Calculated properties

At the r2SCAN+rVV10 level, NpO3F2 (space group C2/m) shows a calculated least direct gap of 0.91 eV and a calculated band gap with spin-orbit coupling of 0.66 eV.

According to HSE06 hybrid DFT, Fr2RaAm2O7 (space group I4/mmm) has a calculated least direct gap of 2.73 eV.